{"compound": "a free-standing (001) film of 2 cation layers cut from tetragonal (P42/nmc) HfO2", "system": "indexed on a 3.6 × 3.6 × 5.2 Å cell, with 2 H2O taken up on each face per 25 Å² cell", "method": "PBEsol on r2SCAN+rVV10 geometries", "remark": "the same calculation in r2SCAN+rVV10 missed its lab check; the film left that phase as it relaxed, and what it became depends on the search; the bare film was held to its symmetry", "average adsorption energy E_ads per H2O molecule, referenced to the clean slab (negative if favourable) [eV]": -1.279}
{"compound": "a free-standing (011) film of 8 cation layers cut from polar orthorhombic (Pca21) ZrO2", "system": "polar axis c, with 1 × (NH2⁻ added on the positive face and H⁺ added on the negative face) per 38 Å² cell", "method": "LDA on r2SCAN+rVV10 geometries", "remark": "not checked against measurements; rough, as the bare film leaves this phase", "reaction energy relative to the bare film per pair of charges added to the surfaces, with uptake of NH3 (negative if favorable) [eV]": -0.415}